First-principles data

| compound | case | theory | remark | result |
|---|---|---|---|---|
| V_O in low-density a-InGaZnO<sub>4</sub> (4.75 g/cm³) | 168-atom model no. 4, E<sub>F</sub> = E<sub>CBM</sub>, chemical potential from ½O<sub>2</sub> | r2SCAN | a learned potential made the glass; not checked against measurements | defect formation energy at the lowest-energy site, q = +2 2.51 eV |
| methylated a-SiO<sub>2</sub> (SiOCH model) with 2.8 Si-CH<sub>3</sub> and 1.4 OH per nm² | reaction MoOF4 → MoOF3* + F* (opening one of the surface's Si-O bonds), A = 1.45 nm² per cell | HSE06-D3(BJ)//r2SCAN+rVV10 | r2SCAN+rVV10 missed its lab check on barriers; a higher saddle may lie on the way; one patch of a glass that a learned potential made; the slab may have a lower form | E<sub>TS</sub> − E<sub>IS</sub>, with the adsorbed state as initial state (IS) 1.09 eV; E<sub>TS</sub> relative to the separated reactants 0.22 eV |